Computed values

r2SCAN meta-GGA predicts that a Zn atom (bonded to 4 O; 2.64 Å from the defect) at interstitial H (charge -1; as a hydroxyl; nearest metals Ga at 2.5 Å, In at 2.6 Å, Zn at 2.6 Å, Zn at 3.0 Å and In at 3.1 Å) in amorphous In-Ga-Zn-O (In:Ga:Zn = 3:2:1) (remark: not checked against measurements; a learned potential made the glass; it may ionize in a larger cell; metals trap two of the electrons, and in HSE06 such forms are almost never as stable as charge +1; includes a lasting rearrangement of the glass; without the cell's charged background, about 0.2 eV higher per unit of positive charge; with the core hole its sign may differ) has an initial-state zinc 1s core-electron binding energy minus its mean value in the film without defects of 0.02 eV and a Zn 1s binding energy shift without final-state effects, relative to the same atom in the absence of the defect of 0.12 eV.
LAK ΔSCF on r2SCAN geometries gives a Zn atom (neighbours O at 1.92, 1.99, 2.06 and 2.27 Å; nearest metal Ga at 2.84 Å; 2.79 Å from the defect) at interstitial H (charge +1; as a hydroxyl; nearest metals Zn at 2.3 Å, Zn at 2.5 Å, Ga at 2.6 Å, Zn at 2.8 Å and Ga at 2.9 Å) in a-Ga-Zn-O (cation ratio Ga:Zn = 1:2) (remark: not checked against measurements; a learned potential made the glass; includes a lasting rearrangement of the glass; without the cell's charged background, about 0.2 eV higher per unit of positive charge) a Zn 2p core-level shift (CLS) from the mean Zn binding energy in the pristine film of 0.55 eV.
transition-state theory with Eckart tunneling on r2SCAN-D4//ωB97X-D3(BJ) gives the gas-phase protolysis Si(CH3)3(N(CH3)2) + PH3 → CH3Si(CH3)2PH2 + HN(CH3)2 (remark: the same calculation in ωB97M-V missed its lab check on rates) a log10 of the high-pressure-limit rate constant (cm³ molecule⁻¹ s⁻¹) at 100 °C of -33.9, a log10 of the high-pressure-limit rate constant (cm³ molecule⁻¹ s⁻¹) at 200 °C of -29.7, a log10 of the high-pressure-limit rate constant (cm³ molecule⁻¹ s⁻¹) at 300 °C of -26.9 and a log10 of the high-pressure-limit rate constant (cm³ molecule⁻¹ s⁻¹) at 400 °C of -25.0.
rev-vdW-DF2 predicts that a 6-atom Re cluster on monolayer WS2 (unreacted with the surface) (remark: the same calculation in r2SCAN+rVV10 missed its lab check) has an energy of the heaped or upright form relative to the flat-lying form of -2.62 eV.
r2SCAN+rVV10 on r2SCAN geometries gives an extra Rh atom in borophosphosilicate glass with 3 B and 2 P per 14 Si (mean over cells' lowest sites) (remark: not checked against measurements; the glass is a bond-switching model; inside a band) an E(3+/2+) - E_VBM of -0.90 eV.
r2SCAN meta-GGA gives an extra H atom in amorphous Ta4N (in one cell, at the most stable site, with nearby atoms Ta 1.92, Ta 1.99, Ta 2.00 Å away, without zero-point energy) (remark: not checked against measurements; a learned potential made the glass) a solution energy Es per dissolved atom at the energetically preferred site, from H2 gas of -0.60 eV.
HSE06 hybrid DFT gives Cr_In in InAl3As4 (indium aluminum arsenide) (space group P-43m) (an ordered alloy) a r_min(Cr–As), charge state q = -2 of 2.53 angstrom and an off-center displacement of Cr (charge state -2) of 0.00 angstrom.
r2SCAN meta-GGA gives an O atom (bonded to 1 In and 3 Zn; 2.73 Å from the defect) at an O vacancy (charge +2; the missing O was bonded to 4 Zn; nearest metals Zn at 2.5 Å, Zn at 2.6 Å, Zn at 2.6 Å, Zn at 2.9 Å and Zn at 3.0 Å) in amorphous In-Ga-Zn-O (In:Ga:Zn = 5:1:6) (remark: not checked against measurements; a learned potential made the glass; without the cell's charged background, about 0.2 eV higher per unit of positive charge; with the core hole its sign may differ) an initial-state oxygen 1s core-electron binding energy minus its mean value in the film without defects of -0.05 eV and an O 1s binding energy shift without final-state effects, relative to the same atom in the absence of the defect of 0.21 eV.
r2SCAN+rVV10 predicts that an O monovacancy near the interface of SnO(001) capped with amorphous Al2O3 (1.1 Å into the amorphous Al2O3 from interface 1, total charge +2, reaction: H in the O vacancy + H on a nearby anion → the vacancy + H2) (remark: one path at one site in one model; the products have a lower arrangement; only H's modes are counted, with one too many at the saddle; not checked against measurements) has a zero-point energy contribution to the forward reaction barrier for hydrogen (¹H) of -0.063 eV, a ZPE(TS) − ZPE(initial state), D isotope of -0.044 eV, a zero-point correction to the reverse barrier with hydrogen of 0.064 eV, a zero-point correction to the reverse barrier with deuterium of 0.045 eV, a ZPE correction to the reaction energy (H) of -0.127 eV and a reaction ZPE change, products minus reactants, with D of -0.090 eV.
r2SCAN meta-GGA predicts that an extra Au atom in amorphous SiO2 (Fermi level at mid-gap) (remark: not checked against measurements; a learned potential made the glass) has a ground-state charge state of 1 e.
r2SCAN meta-GGA gives a free-standing 1.03 nm diameter [10-10] nanowire of Pt-Al compound Pt2Al3 (space group P-3m1) (38 atoms per repeat, as Al22Pt16) a fraction of bulk bonds broken in the ideal cut (bond cutoff 3.09 Å) of 23 % and a fraction of undercoordinated atoms in the ideal bulk-cut structure of 74 %.
r2SCAN molecular dynamics gives the recoil ejection of Mo from the surface of N-modified Mo(100) (1.3 N nm⁻² added to the bare surface) (kick along the outward normal to the Mo atom, which has 9 Mo-Mo and 1 Mo-N bonds to the surface and lies 0.60 Å below the highest atom, 0.79 nm² cell at 0 K) (remark: this method missed its lab check on differences between elements' cohesive energies; r2SCAN probably overstates the slab's magnetism; from the kinematics of one elastic head-on hit from behind, so not a sputtering threshold) a lowest helium ion kinetic energy that can impart the threshold recoil of 43.0 eV, a lowest neon ion kinetic energy that can impart the threshold recoil of 11.5 eV, a lowest argon ion kinetic energy that can impart the threshold recoil of 7.97 eV, a lowest krypton ion kinetic energy that can impart the threshold recoil of 6.65 eV, a lowest xenon ion kinetic energy that can impart the threshold recoil of 6.78 eV and an electron beam energy at the knock-on threshold of 235 keV.